Calculated properties

harmonic transition-state theory on optB88-vdW//rev-vdW-DF2 gives loss of one H atom from adsorbed CH3C(CH)OH to the surface, forming CH3C(CH)O* and H*, on Si-terminated NiSi2(111) (remark: the same calculation in rev-vdW-DF2 missed its lab check on barriers) a log10 of the forward rate constant in s⁻¹ (200 °C) of 6.1, a log10 of the forward rate constant in s⁻¹ (300 °C) of 7.1, a log10 of the forward rate constant in s⁻¹ (400 °C) of 7.9 and a log10 of the backward rate constant in s⁻¹ (300 °C, per site at unit coverages) of 0.2.
harmonic transition-state theory on optB88-vdW//rev-vdW-DF2 gives the elementary step Ru(C2H5)* + * → Ru(CH3CH)* + H* on Ru(10-15) (remark: the same calculation in rev-vdW-DF2 missed its lab check on barriers) a log10 of the forward rate constant in s⁻¹ (200 °C) of 9.4, a log10 of the forward rate constant in s⁻¹ (300 °C) of 10.1, a log10 of the forward rate constant in s⁻¹ (400 °C) of 10.5 and a log10 of the backward rate constant in s⁻¹ (300 °C, per site at unit coverages) of 6.9.
harmonic transition-state theory on r2SCAN+rVV10//rev-vdW-DF2 predicts that the surface reaction IrF6_ads → IrF5_ads + F_ads on Ir(111) with 3.9 × 10¹⁴ cm⁻² of preadsorbed NH (1.03 nm² cell) (remark: the same calculation in rev-vdW-DF2 missed its lab check on clean surfaces' barriers; the layer has a lower arrangement that the search missed; the barrier may be far too high, as the path may not begin at the reactant's lowest pose; the search may have missed a lower arrangement of the layer; may be too fast, as any rise to the separated fragments isn't counted) has a log10 of the forward rate constant in s⁻¹ (200 °C) of 7.7, a log10 of the forward rate constant in s⁻¹ (300 °C) of 8.5, a log10 of the forward rate constant in s⁻¹ (400 °C) of 9.0 and a log10 of the reaction probability per collision from the gas (300 °C, if the layer doesn't block it) of 0.0.
harmonic transition-state theory on rev-vdW-DF2 predicts that Al(CH3)Br* dissociation into AlBr* and CH3* on W(110) (remark: this method missed its lab check on barriers; a bond is so stretched that an adsorbate may be little more than its pieces; the barrier may be far too high, as the path may not begin at the reactant's lowest pose; no saddle, as the path falls straight to the products) has a log10 of the forward rate constant in s⁻¹ (200 °C) of 7.5, a log10 of the forward rate constant in s⁻¹ (300 °C) of 8.3 and a log10 of the forward rate constant in s⁻¹ (400 °C) of 8.8.